Calculated properties

A (100) slab of Fe3Ge (No. 225) (terminated by 2 Fe over FeGe) was studied in r²SCAN, where its work function equals 4.09 eV.
A (001) slab of Y3MnB7 (No. 63) (terminated by B over B and YMnB) was studied in r²SCAN, where its work function equals 4.14 eV.
Within r²SCAN, the (001) surface of BaPtGa2 (Cmcm) (ending in Ga over BaPt) is found to have a work function of 3.36 eV.
The (001) surface of Mg5In6Sn (Immm) (ending in MgIn2Sn over Mg) was studied in r²SCAN, where its work function equals 4.12 eV.
A (101) slab of Mn3Co (No. 139) (terminated by Mn over Mn, Mn and Co) was studied in r²SCAN, where its work function equals 3.85 eV.
The (001) surface of Ca5Zn4 (C2/m) (ending in half a plane of Ca over CaZn) was studied in r²SCAN, where its work function equals 2.77 eV.
The (111) surface of MnCoSb (Fm-3m) (ending in Co over 4 Sb) was studied in r²SCAN, where its work function equals 4.36 eV.
Within r²SCAN, the (100) surface of Zn3Al5 (P4/mmm) (ending in half a plane of Zn2Al2 over ZnAl3) is found to have a work function of 4.17 eV.
A (110) slab of HfTi4N4 (No. 87) (terminated by Hf over TiN) was studied in r²SCAN, where its work function equals 3.17 eV.
A (100) slab of La5Si2Bi2 (No. 64) (terminated by Bi over 2 La) was studied in r²SCAN+rVV10, where its work function equals 4.09 eV.
The (111) surface of FeCoB (Fmmm) (ending in Fe over B) was studied in r²SCAN, where its work function equals 4.38 eV.
Within r²SCAN, a (100) slab of YNb2Al4 (No. 139) (terminated by 2 Al over YNb2) is found to have a work function of 4.41 eV.
Within r²SCAN, a (110) slab of Sc4AsSe4 (No. 87) (terminated by a half-occupied layer of As over Sc) is found to have a work function of 4.33 eV.
The (001) surface of La4ZnGa3 (I4/mmm) (ending in ZnGa over 2 La) was studied in r²SCAN, where its work function equals 4.28 eV.
Within r²SCAN, a (110) slab of Nb2CrB2 (No. 127) (terminated by a half-occupied layer of Nb over 2 Cr) is found to have a work function of 4.21 eV.
A (101) slab of LaScSb (No. 139) (terminated by a half-occupied layer of Sc over La) was studied in r²SCAN+rVV10, where its work function equals 2.91 eV.